First-principles data

Formula; Space group; Functional; Volume [Å³ per atom]
EuMn7O12; Im-3; r2SCAN; 10.2
LiPt6Zn2; P42/mnm; r2SCAN; 14.4